Relaxed structures from a DFT study of the gas-phase silylation SnCl2 + SiHCl3 → Sn(SiCl3)Cl + HCl

They can include metastable forms and fragments. Learned potentials proposed many of the starting structures.

The products' complex (5 Cl, 1 H, 1 Si and 1 Sn atoms, singlet), relaxed in ωB97X-D3(BJ):
8
pbc="F F F"
Sn -1.49 -1.298 0.515
Cl -1.116 1.133 2.057
Cl 0.411 -2.208 1.601
Cl 1.647 1.009 -0.069
Si 0.149 -0.01 -1.088
H 0.088 1.265 1.587
Cl -0.786 1.409 -2.242
Cl 1.098 -1.301 -2.36
